Within an optimally tuned hybrid with spin-orbit coupling, Zn₉Ge₈Ta₂O₃₀ (#148) is found to have a computed band gap of 5.31 eV.
Within HSEsol, Mg8Cd7Zn16PoTe32 (Cm) (no spin) is found to have a volume of 30.9 Å³ per atom.